Computed values

## dissociative attachment process e + InF<sub>2</sub>I → F + InFI⁻ in the gas phase
B2GP-PLYP-D3(BJ)//ωB97X-D3(BJ) results
remark: not checked against measurements
thermochemical threshold energy at 0 K: 1.10 eV

## amorphous MoO<sub>3</sub>, OH coverage 4.1 nm⁻² (native MoOx model), tetrakis(dimethylamido)hafnium adsorbed on a full inhibitor layer of aniline (bound by aniline + OH* → C6H6N* + H2O; 2.7 per nm²), less one molecule per cell,, 1.46 nm² supercell, gas pressure 10 Pa
transition-state theory on optB88-vdW//r2SCAN+rVV10 results
remark: not checked against measurements; one patch of a glass that a learned potential made; with estimated vibrations
log10 of the equilibrium fractional coverage by the intact molecule, ignoring reactions (250 °C): 0.0

## the gas-phase reaction SeCl(OH) → SeCl + OH
ωB97M(2)//PBE0-D3(BJ) results
remark: not checked against measurements
bond dissociation enthalpy at 298 K: 275.9 kJ/mol

## gas-phase dissociative electron attachment e⁻ + Co(allyl)(CO) → Co(allyl)⁻ + CO
B2GP-PLYP-D3(BJ)//ωB97X-D3(BJ) results
remark: not checked against measurements; a ground state's spin is unsure; an electronic state is unsure
thermochemical threshold energy at 0 K: 2.04 eV

## a-InGaO (In:Ga = 1:5), O atom (bonded to 3 Ga; 3.57 Å from the defect) at interstitial H (charge -1; as a hydroxyl; nearest metals Ga at 2.6 Å, Ga at 2.6 Å, Ga at 2.7 Å, Ga at 2.8 Å and Ga at 2.8 Å)
r2SCAN results
remark: not checked against measurements; a learned potential made the glass; metals trap two of the electrons, and in HSE06 such forms are almost never as stable as charge +1; includes a lasting rearrangement of the glass; without the cell's charged background, about 0.2 eV higher per unit of positive charge; with the core hole its sign may differ
initial-state O 1s binding-energy shift (relative to its element's mean in the defect-free film): -0.18 eV
initial-state O 1s binding-energy shift (relative to the same atom without the defect): -0.02 eV

## the gas-phase ion-pair formation e⁻ + GaMe2(PH3) → GaMe(PH3)⁺ + CH3⁻ + e⁻
r2SCAN-D4//ωB97X-D3(BJ) results
remark: not checked against measurements
thermochemical threshold energy at 0 K: 8.56 eV

## 4H-SiC (P63mc), Co on Si's site, on the hexagonal site of Si, net spin 4 μB at charge -1 and 3 μB at charge -2
HSE06 results
remark: the spin is unsure; such values missed their lab check
relaxation energy (charge -1, from the geometry of charge -2): 0.26 eV
Huang Rhys factor (charge -1, from the geometry of charge -2): 2.9
effective phonon energy (charge -1, along the -1/-2 configuration coordinate): 79 meV
relaxation energy (charge -2, from the geometry of charge -1): 0.26 eV
Huang Rhys factor (charge -2, from the geometry of charge -1): 2.9
effective phonon energy (charge -2, along the -1/-2 configuration coordinate): 79 meV

## β-gallium oxide, gallium–oxygen divacancy (V<sub>Ga</sub>–V<sub>O</sub>), most stable geometry for each charge state
r2SCAN results
remark: the supercell may bias an open shell's anisotropy; not checked against measurements
slope of the formation energy with tensile biaxial strain in the (001) plane (charge 0): 139 meV/%
slope of the formation energy with tensile strain under uniaxial stress along [100] (charge 0): 25 meV/%

## SiGe (F-43m) with Sb on 6.25% of the Ge sites (1.5×10²¹ cm⁻³), ordered alloy, periodic array of neutral dopants, at the undoped r2SCAN lattice, no spin-orbit coupling
TASK on r2SCAN geometries results
remark: not checked against measurements
band velocity relative to the undoped band's (corrected for the array's band folding, at the Fermi surface): 1.01
spectral weight kept by the unfolded band (at the Fermi surface): 95 %
share of the band on Sb (at the Fermi surface): 8.1 %
share of the band on the replaced atom before doping (at the Fermi surface): 3.2 %

## the aqueous oxidation of the Ga-P bond of Ga(OH)2(H2O)-PH2 (a cluster model of GaP) by Cl2, 3 further explicit waters, etchant at 1 mol/L, multistep oxidation
LC-ωPBE-D3(BJ)/SMD//B3LYP-D4 results
remark: this method missed its lab check; includes the metal's uptake of water; the metal may hold too few waters
Gibbs energy of the reactant complex relative to the separated reactants (25 °C): 4.4 kJ/mol
Gibbs energy of the first intermediate relative to the separated reactants (with the bond whole and no new group other than water on the metal after the oxidant has split, 25 °C): -223.6 kJ/mol
Gibbs energy of the second intermediate relative to the separated reactants (with the bond whole and no new group other than water on the metal after the oxidant has split, 25 °C): -242.6 kJ/mol
Gibbs energy of the third intermediate relative to the separated reactants (with the bond whole and a new group other than water on the metal after the oxidant has split, 25 °C): -250.3 kJ/mol
Gibbs energy of the fourth transition state relative to the separated reactants (Ga-P breaks, 25 °C): -239.6 kJ/mol
Gibbs energy of the product complex relative to the separated reactants (25 °C): -364.1 kJ/mol

## gas-phase ion-pair dissociation e⁻ + CCl<sub>2</sub>I → CCl<sub>2</sub>⁺ + I⁻ + e⁻
B2GP-PLYP-D3(BJ)//ωB97X-D3(BJ) results
remark: not checked against measurements
thermochemical threshold energy at 0 K: 7.81 eV

## amorphous Al2O3 with 7.2 OH per nm², dicarbonyl(methylcyclopentadienyl)(nitrosyl)molybdenum adsorbed on a full inhibitor layer of bis(dimethylamino)dimethylsilane (bound by SiMe2(NMe2)2 + H* → SiC4H12N* + C2H7N; 1.8 per nm²), 1.11 nm² cell, gas at 10 Pa
transition-state theory on r2SCAN+rVV10 results
remark: not checked against measurements; one patch of a glass that a learned potential made; the slab has a lower form; with estimated vibrations
log10 of the equilibrium fractional coverage by the intact molecule, ignoring reactions (250 °C): -8.6

## a-InZnO (In:Zn = 5:1), O atom (bonded to 3 In; 1.72 Å from the defect) at interstitial H (charge +1; as a hydroxyl; nearest metals In at 2.5 Å, In at 2.7 Å, In at 2.8 Å, In at 2.8 Å and In at 2.9 Å)
HSE06 on r2SCAN geometries results
remark: such values missed their lab check; a learned potential made the glass; the sign means little, as η is near 1
quadrupole coupling C_Q of ¹⁷O: -3.94 MHz

## gaseous SnCl2(AsH3), name: (arsine)dichlorotin
binary-encounter-Bethe (BEB) theory on Hartree-Fock orbitals with an ωB97M-V threshold results
remark: not checked against measurements
total electron-impact ionization cross section at 10 eV: 0.183 Å²
total electron-impact ionization cross section at 12 eV: 0.819 Å²
total electron-impact ionization cross section at 15 eV: 3.06 Å²
total electron-impact ionization cross section at 20 eV: 7.12 Å²
total electron-impact ionization cross section at 30 eV: 12.0 Å²
total electron-impact ionization cross section at 50 eV: 15.2 Å²

## amorphous In-Ga-Zn oxide (In:Ga:Zn = 4:2:3), In atom (bonded to 6 O at 2.11 to 2.42 Å), defect-free, quenched sample 4
HSE06 on r2SCAN geometries results
remark: such values missed their lab check, which had only other elements; a learned potential made the glass
quadrupole coupling C_Q of ¹¹⁵In: 279 MHz

## perovskite SrTiO3 with 1 Mg for Sr in 8 formula units, stress-free, space group Amm2, pseudocubic axes a ≤ b ≤ c
r2SCAN+rVV10 results
remark: not checked against measurements
lattice constant a: 3.845 Å
lattice constant b: 3.923 Å
lattice constant c: 3.923 Å
volume per formula unit: 59.17 Å³
mean bond angle at the anions that join octahedra: 165.8 degrees
largest deviation of a cell angle from 90°: 0.8 degrees